DFT results

PBE gives CoN4Sc2Si [#187] a density of 4.159 g/cm³, a mean distance to the nearest neighbour of 1.939 Å, a lattice constant a of 3.269 Å, a lattice constant c of 10.05 Å and a mean distance from the Co site to its 3 nearest neighbours of 1.887 Å.
PBE predicts that LaIr3Si2 [P6/mmm] has a density of 12.54 g/cm³, a mean distance to the nearest neighbour of 2.599 Å, a lattice constant a of 5.649 Å, a lattice constant c of 3.700 Å and a mean distance from the Ir site to its 4 nearest neighbours of 2.466 Å.
PBEsol gives MoSi2-type AlAu2 [#139] a density of 14.45 g/cm³, a mean distance to the nearest neighbour of 2.721 Å, a lattice constant a of 3.322 Å, a lattice constant c of 8.763 Å and a mean distance from the Al site to its 10 nearest neighbours of 2.779 Å.
PBEsol gives Al4MnNiRu2 [#65] a density of 6.888 g/cm³, a mean distance to the nearest neighbour of 2.528 Å, a lattice constant a of 5.851 Å, a lattice constant b of 11.72 Å, a lattice constant c of 5.955 Å and a mean distance from the Ru site to its 8 nearest neighbours of 2.546 Å.
LDA predicts that niobium metal has a density of 9.020 g/cm³, a mean distance to the nearest neighbour of 2.811 Å, a lattice constant a of 3.246 Å and a mean distance from the Nb site to its 8 nearest neighbours of 2.811 Å. In experiments on it, the density is 8.57 g/cm³ (at STP) and a = 3.294 Å.
PBE predicts that CaHf2O6Sr [#121] has a density of 7.141 g/cm³, a mean distance to the nearest neighbour of 2.174 Å, a lattice constant a of 5.710 Å, a lattice constant c of 8.281 Å and a mean distance from the Hf site to its 6 nearest neighbours of 2.081 Å.
PBE predicts that Cd2GeHfO6 [#146] has a density of 7.477 g/cm³, a mean distance to the nearest neighbour of 2.020 Å, a lattice constant a of 5.398 Å, a lattice constant c of 15.10 Å and a mean distance from the Hf site to its 6 nearest neighbours of 2.099 Å.
LDA predicts that GaIn2P3 [#8] (ordered variant in P1) has a density of 4.721 g/cm³, a mean distance to the nearest neighbour of 2.412 Å, a lattice constant a of 6.960 Å, a lattice constant b of 12.06 Å, a lattice constant c of 6.971 Å and a β of the conventional cell of 109.4 °.
PBEsol gives ZrSiC2 [P3m1] a density of 4.518 g/cm³, a mean distance to the nearest neighbour of 1.988 Å, a lattice constant a of 3.300 Å, a lattice constant c of 11.17 Å and a mean distance from the Zr site to its 4 nearest neighbours of 2.136 Å.
PBE predicts that AgIn2KS4 [#82] has a density of 3.742 g/cm³, a mean distance to the nearest neighbour of 2.582 Å, a lattice constant a of 6.529 Å, a lattice constant c of 10.51 Å and a mean distance from the S site to its 3 nearest neighbours of 2.557 Å.
PBE predicts that N5Nb4Ta [#12] has a density of 9.518 g/cm³, a mean distance to the nearest neighbour of 2.172 Å, a lattice constant a of 10.35 Å, a lattice constant b of 3.102 Å, a lattice constant c of 7.785 Å and a β of the conventional cell of 119.6 °.
r2SCAN predicts that HfMoN2 [#187] has a density of 9.996 g/cm³, a mean distance to the nearest neighbour of 2.088 Å, a lattice constant a of 3.616 Å, a lattice constant c of 4.436 Å and a mean distance from the Hf site to its 5 nearest neighbours of 2.140 Å.
PBEsol predicts that Al3GaN4 [#221] (biaxially strained by +1.5% in the (001) plane) has a density of 4.909 g/cm³, a mean distance to the nearest neighbour of 2.024 Å, a shortest distance from N to its first shell of neighbours of 2.024 Å, a longest distance from N to its first shell of neighbours of 2.078 Å and a strain normal to the (001) plane of -1.167 %.
PBE gives As3In4P [#215] (+2.25% uniaxial strain parallel to [001]) a density of 5.151 g/cm³, a mean distance to the nearest neighbour of 2.633 Å, a shortest distance from In to its first shell of neighbours of 2.610 Å, a longest distance from In to its first shell of neighbours of 2.672 Å and a mean transverse strain of -0.768 %.
PBE predicts that AlN4Sc2Y [#160] has a density of 4.713 g/cm³, a mean distance to the nearest neighbour of 2.235 Å, a lattice constant a of 3.204 Å, a lattice constant c of 31.13 Å and a mean distance from the Al site to its 6 nearest neighbours of 2.165 Å.
PBEsol gives Se [Pm-3m] a density of 6.081 g/cm³, a mean distance to the nearest neighbour of 2.783 Å, a lattice constant a of 2.783 Å and a mean distance from the Se site to its 6 nearest neighbours of 2.783 Å. Experiment gives Se (gray (metallic), hexagonal, P3121) a density of 4.81 g/cm³ (293 K).
PBEsol predicts that HfLa2O6Zn [#225] has a density of 7.926 g/cm³, a mean distance to the nearest neighbour of 2.169 Å, a lattice constant a of 8.029 Å and a mean distance from the Hf site to its 6 nearest neighbours of 2.015 Å.
PBEsol predicts that NaCl-type strontia has a density of 5.119 g/cm³, a mean distance to the nearest neighbour of 2.562 Å, a lattice constant a of 5.123 Å and a shortest distance from Sr to another atom of 2.562 Å. As measured, SrO (Fm-3m) has a density of 5.1 g/cm³ (rock-salt) and a = 5.156 Å (cubic).
PBEsol gives AlGaIn2Se6 [#8] a density of 5.528 g/cm³, a mean distance to the nearest neighbour of 2.527 Å, a lattice constant a of 16.30 Å, a lattice constant b of 3.931 Å, a lattice constant c of 7.692 Å and a β of the conventional cell of 102.7 °.
PBE predicts that In [I4/mmm] has a density of 6.951 g/cm³, a mean distance to the nearest neighbour of 3.345 Å, a lattice constant a of 3.345 Å, a lattice constant c of 4.903 Å and a shortest distance from In to another atom of 3.345 Å. Experiment gives In (I4/mmm) a density of 7.29 g/cm³ (face-centred tetragonal, 293 K, X-ray diffraction) and a = 4.598 Å (tetragonal, 298 K, face-centred cell).
PBE+D3(BJ) gives H3LiO3Si [#33] a density of 1.766 g/cm³, a mean distance to the nearest neighbour of 1.369 Å, a lattice constant a of 10.54 Å, a lattice constant b of 6.059 Å, a lattice constant c of 5.068 Å and a mean distance from the Si site to its first shell of neighbours of 1.472 Å.
r2SCAN gives HfS8Sn3 [#121] a density of 5.026 g/cm³, a mean distance to the nearest neighbour of 2.472 Å, a lattice constant a of 6.090 Å, a lattice constant c of 14.09 Å and a mean distance from the S site to its 2 nearest neighbours of 2.490 Å.
rVV10 gives Cr2Pb2Te5 [#164] a density of 7.162 g/cm³, a mean distance to the nearest neighbour of 2.946 Å, a lattice constant a of 4.208 Å, a lattice constant c of 17.48 Å and a mean distance from the Cr site to its 6 nearest neighbours of 2.822 Å.
PBEsol predicts that BrMgNbP [#25] has a density of 3.936 g/cm³, a mean distance to the nearest neighbour of 2.435 Å, a lattice constant a of 3.638 Å, a lattice constant b of 4.123 Å, a lattice constant c of 6.415 Å and a mean distance from the Nb site to its 4 nearest neighbours of 2.500 Å.